With r2SCAN+SOC, we obtain for Hf3V3GeSi2 (space group P-62m) a net magnetic moment μ of 0.51 Bohr magnetons per atom.